Calculated properties

The As-Li pair (AsN–LiGa) in hexagonal GaN (charge +1, spin 1/2, about C1 symmetry, nucleus: As with 1 N at 2.01 Å, 1 Li at 2.32 Å and 2 Ga at 2.41 to 2.46 Å, part of the defect and with the most spin) was studied in HSE06 (remark: a lower, rearranged state exists; the isotropic part lacks core polarization; in a test radical the isotropic part was over 25% off the all-electron value), where its isotropic ⁷⁵As hyperfine coupling a equals 294 MHz and its axial ⁷⁵As hyperfine coupling b (A∥ = a + 2b) equals 162 MHz. Si on As's site next to Si on As's site in zinc-blende GaAs (space group F-43m) (charge -1, spin 1/2, about C2v symmetry, nucleus: As with 4 Ga at 2.44 to 2.48 Å, 4.01 Å from the atom with the most spin, mean of 4 alike) was studied in HSE06 (remark: probably depends on the cell's size; the isotropic part lacks core polarization; in a test radical the isotropic part was over 25% off the all-electron value), where its isotropic ⁷⁵As hyperfine coupling a equals 3.50 MHz and its axial ⁷⁵As hyperfine coupling b (A∥ = a + 2b) equals 6.43 MHz.